Calculated properties

Formula  Symmetry  Functional  Remark  Result
InGa₅P₆  R3  PBEsol  -  C13 36.35 GPa; C33 175.6 GPa; C44 38.94 GPa; Poisson's ratio (Hill) 0.254; estimated Vickers hardness (empirical correlation) 7.201 GPa; longitudinal wave velocity of the polycrystalline aggregate 5.797 km s⁻¹
ordered Zn₀.₂₅Hg₀.₇₅Te  R3m  MACE-MPA-0 (machine-learned potential)  -  E_f -0.25 eV per atom
TlInTi₂O₇  C2  N12  -  average electronic part of the relative permittivity 4.912; isotropically averaged refractive index n(λ → ∞) 2.216
Zn4SSeTe2  I-42m  PBEsol  without LO-TO splitting  highest optical phonon frequency at Γ 279 cm^-1